* GaPO₂S₂ [P1]: DFT (PBEsol) volume 18.9 Å^3/atom